Simulation summary

DFT-r2SCAN run on Al3RhTi2 (space group #194) finished: absorption of a small sphere in water (400 to 700 nm) = 17 μm²/μm³, absorption of a small sphere in water (700 to 1350 nm) = 4.6 μm²/μm³
DFT-r2SCAN run on CrV6Ge (space group #38) finished: absorption of a small sphere in water (400 to 700 nm) = 10 μm²/μm³, absorption of a small sphere in water (700 to 1350 nm) = 3.6 μm²/μm³
DFT-r2SCAN run on SnInHf4C2 (space group #187) finished: absorption of a small sphere in water (400 to 700 nm) = 15 μm²/μm³, absorption of a small sphere in water (700 to 1350 nm) = 5.4 μm²/μm³
DFT-r2SCAN run on ordered Ta0.8Nb0.2Mo (space group #123) finished: absorption of a small sphere in water (400 to 700 nm) = 13 μm²/μm³, absorption of a small sphere in water (700 to 1350 nm) = 4.1 μm²/μm³
DFT-r2SCAN run on HfCrN2 (space group #166) finished: absorption of a small sphere in water (400 to 700 nm) = 17 μm²/μm³, absorption of a small sphere in water (700 to 1350 nm) = 19 μm²/μm³
DFT-r2SCAN run on Ga4Pd2RhLa (space group #166) finished: absorption of a small sphere in water (400 to 700 nm) = 20 μm²/μm³, absorption of a small sphere in water (700 to 1350 nm) = 5.8 μm²/μm³
DFT-r2SCAN run on Ir2Ca2Si2B (space group #12) finished: absorption of a small sphere in water (400 to 700 nm) = 15 μm²/μm³, absorption of a small sphere in water (700 to 1350 nm) = 7.4 μm²/μm³
DFT-r2SCAN run on Sc4IrCu2Al (space group R-3m) finished: absorption of a small sphere in water (400 to 700 nm) = 18 μm²/μm³, absorption of a small sphere in water (700 to 1350 nm) = 7.6 μm²/μm³
DFT-r2SCAN run on ZnFe9Si2 (space group #139) finished: absorption of a small sphere in water (400 to 700 nm) = 15 μm²/μm³, absorption of a small sphere in water (700 to 1350 nm) = 6.4 μm²/μm³
DFT-r2SCAN run on Ba2Sn3Ge2 (space group C2/m) finished: absorption of a small sphere in water (400 to 700 nm) = 12 μm²/μm³, absorption of a small sphere in water (700 to 1350 nm) = 5.3 μm²/μm³
DFT-r2SCAN run on WV4Zr (space group #216) finished: absorption of a small sphere in water (400 to 700 nm) = 9.9 μm²/μm³, absorption of a small sphere in water (700 to 1350 nm) = 3.1 μm²/μm³
DFT-r2SCAN run on Al2Pt9Ta (space group #123) finished: absorption of a small sphere in water (400 to 700 nm) = 8.3 μm²/μm³, absorption of a small sphere in water (700 to 1350 nm) = 2.7 μm²/μm³
r2SCAN+rVV10 run on BaCdBi2 (space group I4/mmm) finished: absorption of a small sphere in water (400 to 700 nm) = 10 μm²/μm³, absorption of a small sphere in water (700 to 1350 nm) = 9.9 μm²/μm³
DFT-r2SCAN run on HfCuAl (space group P-6m2) finished: absorption of a small sphere in water (400 to 700 nm) = 17 μm²/μm³, absorption of a small sphere in water (700 to 1350 nm) = 5.7 μm²/μm³
DFT-r2SCAN run on NiHf4N2 (space group #63) finished: absorption of a small sphere in water (400 to 700 nm) = 16 μm²/μm³, absorption of a small sphere in water (700 to 1350 nm) = 6.2 μm²/μm³
DFT-r2SCAN run on Sn2PtZr6 (space group #189) finished: absorption of a small sphere in water (400 to 700 nm) = 16 μm²/μm³, absorption of a small sphere in water (700 to 1350 nm) = 4.8 μm²/μm³
DFT-r2SCAN run on PtHfLa (space group #129) finished: absorption of a small sphere in water (400 to 700 nm) = 17 μm²/μm³, absorption of a small sphere in water (700 to 1350 nm) = 6.4 μm²/μm³
r2SCAN+rVV10 run on LaInBi2 (space group P4/mmm) finished: absorption of a small sphere in water (400 to 700 nm) = 17 μm²/μm³, absorption of a small sphere in water (700 to 1350 nm) = 5.2 μm²/μm³
r2SCAN+rVV10 run on Ag5NaCl8 (space group #82) finished: absorption of a small sphere in water (400 to 700 nm) = 5.8 μm²/μm³, absorption of a small sphere in water (700 to 1350 nm) = 21 μm²/μm³
DFT-r2SCAN run on AgPd5Ni4 (space group #123) finished: absorption of a small sphere in water (400 to 700 nm) = 18 μm²/μm³, absorption of a small sphere in water (700 to 1350 nm) = 3.5 μm²/μm³
DFT-r2SCAN run on Pt8Cr2P (space group #123) finished: absorption of a small sphere in water (400 to 700 nm) = 11 μm²/μm³, absorption of a small sphere in water (700 to 1350 nm) = 4.0 μm²/μm³
DFT-r2SCAN run on Mo2Nb6Ti (space group #12) finished: absorption of a small sphere in water (400 to 700 nm) = 12 μm²/μm³, absorption of a small sphere in water (700 to 1350 nm) = 3.9 μm²/μm³
r2SCAN+rVV10 run on La6SiP2Te3 (space group #12) finished: absorption of a small sphere in water (400 to 700 nm) = 10 μm²/μm³, absorption of a small sphere in water (700 to 1350 nm) = 9.8 μm²/μm³
DFT-r2SCAN run on La2Pd2Ga (space group C2/m) finished: absorption of a small sphere in water (400 to 700 nm) = 23 μm²/μm³, absorption of a small sphere in water (700 to 1350 nm) = 4.7 μm²/μm³